{"compound": "Mo vacancy near the interface of h-BN on monolayer MoS2", "system": "3.1 Å into the 2D MoS2 monolayer from interface 2, 6 S nearest neighbours", "method": "HSE06+D3(BJ)", "remark": "one site in one model; the carrier is trapped on other atoms nearby; not converged with the cell's size; a broken-symmetry spin state; this method missed its lab check", "vertical level above valence band of monolayer MoS2 (charge -1 to -2) [eV]": 1.71, "relaxation energy after the vertical transition (charge -1 to -2) [eV]": 0.05, "vertical level above valence band of monolayer MoS2 (charge -2 to -1) [eV]": 1.52, "relaxation energy after the vertical transition (charge -2 to -1) [eV]": 0.14, "mass-weighted displacement ΔQ between the charge states (-1/-2) [amu^½ Å]": 2.8}